DFT (r2SCAN) predicts that a neutral arsenic-on-indium antisite defect (site 4 of 4) in In6PAs5 in R3 (supercell size: 48 atoms, reference: pure elements) has a defect formation energy of 2.01 eV.

vdW-DF-cx predicts that antimony on the tungsten site in WTaS2Se2 in P3m1 (1/4 substitution) has a density of states within about 0.4 eV of the Fermi level of 0.460 states/eV per atom.

DFT (LDA) predicts that iridium on the magnesium site (site 1 of 2) in magnesium orthosilicate in P-3m1 (1/12 substitution) (remark: doubtful: it includes the strain energy of another functional's geometry) has a substitution energy of 8.54 eV.

MVS predicts that a (001)-oriented surface of tin dioxide in Pnma (thickness t = 16.9 Å) has an ionization energy of 8.55 eV. As measured, SnO2 (P42/mnm) has an ionisation energy of 8.6 eV.